Computed values

At the rev-vdW-DF2+U level, Cu2SSe3ZnZr [P1, no. 1] shows an electron effective mass of 0.58 m0.
At the rev-vdW-DF2 level, AlB2N3 [Cm] (at 4.5 GPa) shows an electron effective mass of 0.81 m0.
At the PBEsol level, LuBiC3N6 [R3] shows an electron effective mass of 1.16 m0.
At the r²SCAN level, NaO6ScSn2 [P4/mmm, no. 123] shows an electron effective mass of 0.36 m0.
According to PBEsol, sodium niobium oxide [P4mm, no. 99] (remark: doubtful) has an electron effective mass of 0.41 m0.
At the optB88-vdW level, InO7Pb2Y [Imma, no. 74] shows an electron effective mass of 0.17 m0.
According to r²SCAN, zirconium germanate [I41/a, no. 88] (-0.5% biaxial strain in the (001) plane) has an electron effective mass of 1.00 m0.
At the LDA level, ordered Ga0.5Al0.5P [P-4m2, no. 115] (at 2 GPa) shows an electron effective mass of 0.39 m0.
According to TASK, Al2Cl2SSe [Pm, no. 6] (+1.2% uniaxial strain along [010]) (remark: doubtful) has an electron effective mass of 0.46 m0.
According to r2SCAN+D3(BJ), Cl3InK [R3, no. 146] has an electron effective mass of 0.66 m0.
At the MS0 level, Al7NSb6 [I-4m2, no. 119] shows an electron effective mass of 0.33 m0.
According to PBEsol, K2PdS2 [Cmc21, no. 36] has an electron effective mass of 0.74 m0.
According to PBEsol, Au2Ba2LuScTe6 [C2/m, no. 12] (remark: doubtful: the gap is so narrow that the bands may be inverted) has an electron effective mass of 0.49 m0.
At the SCAN+rVV10 level, ordered CdGe0.5Si0.5P2 [I-4, no. 82] shows an electron effective mass of 0.25 m0.
According to rev-vdW-DF2, CCl2F3I [Cmce] (+2.4% uniaxial strain along [001]) has an electron effective mass of 2.96 m0.
According to SCAN+rVV10, F8HfSn2 [C2/m, no. 12] (remark: doubtful: it relaxed to a cell whose proportions differ from the given one's by over 8%) has an electron effective mass of 0.90 m0.